[PBEsol] RhRb5TeO2 (space group P4/mmm, tetragonal), lattice parameters set to Rb5RhSeO2 values: net spin moment = 0.22 μB per atom